DFT results

formula & space group & system & functional & remark & result \\
\hline
(010) monoclinic Cd3LiRbO4 surface & Cm & 5.5 Å thin film & MACE-MPA-0+D3(BJ) (machine-learned potential) & - & surface energy 0.94 J/m2 \\
tetragonal AlPtLaSi2 & I4mm & neutral lanthanum self-interstitial (La_i), cell size N_atoms = 45 & DFT (PBEsol) & - & density of states within about 0.4 eV of the Fermi level 0.375 states/eV per atom \\
tetragonal Ni4Ca3Si4N3 & I4/mmm & aluminum substitutional on silicon (Al_Si) (site 1 of 2), with 12.5% aluminum & r2SCAN meta-GGA & - & density of states within about 0.4 eV of the Fermi level 0.246 states/eV per atom \\
trigonal SnHf2SSe5 & P3m1 & neutral selenium vacancy (V_Se) (site 2 of 5), cell size N_atoms = 36 & r2SCAN+D3(BJ) & - & mean outward shift of the defect site's first shell of neighbours 0.060 Å; largest shift of a host atom 0.062 Å \\
NiVO4 & Imma & Mo substituting for V, 1 in 6 & PBEsol+DMFT & - & largest lasting moment of a d shell in the paramagnet 1.508 μB; largest instantaneous moment of a d shell 1.676 μB \\
trigonal Al3Pt2 & P-3m1 & mercury substitutional on aluminum (Hg_Al) (6-fold site), 1 in every 18 substituted & PET-OMat-S (machine-learned potential) & - & substitution energy 2.30 eV \\
(100) monoclinic AcHO2 surface & P21/m & 8.7 Å thin film & DFT (PBEsol) & - & ionization energy 4.46 eV \\
BaRh2Sb & R-3m & (10-10) surface, 7.8 Å film & EV93 & doubtful: the average over energy may be far from the value at the Fermi level itself, and can even change the other way & density of states within about 0.2 eV of the Fermi level 0.561 states/eV per atom \\